Computed values

1. a-Ga-Zn-O (cation ratio Ga:Zn = 1:2), Zn atom (bonded to 4 O; 3.62 Å from the defect) at interstitial H (charge -1; as H on metal; nearest metals Zn at 1.6 Å, Ga at 2.9 Å, Zn at 3.0 Å, Zn at 3.2 Å and Ga at 3.4 Å): HSE06 on r2SCAN geometries (remark: such values missed their lab check; a learned potential made the glass; usually not the lowest form at this charge) quadrupole coupling C_Q of ⁶⁷Zn 49.3 MHz